Computed values

Calculations on Cs2MgGe4 [F-43m] (temperature: 300, doping: 20) with a constant relaxation time in r2SCAN with spin-orbit coupling yield a CRTA Seebeck coefficient α at an n-type carrier density of 10²⁰ cm⁻³ and 300 K of -91 μV K⁻¹ and a CRTA Seebeck coefficient α at a p-type carrier density of 10²⁰ cm⁻³ and 300 K of 375 μV K⁻¹.
Calculations on Cs2SrPbSn3 [P21/m] (temperature: 300, doping: 20) with a constant relaxation time in r2SCAN with spin-orbit coupling yield a CRTA Seebeck coefficient α at an n-type carrier density of 10²⁰ cm⁻³ and 300 K of -213 μV K⁻¹ and a CRTA Seebeck coefficient α at a p-type carrier density of 10²⁰ cm⁻³ and 300 K of 164 μV K⁻¹.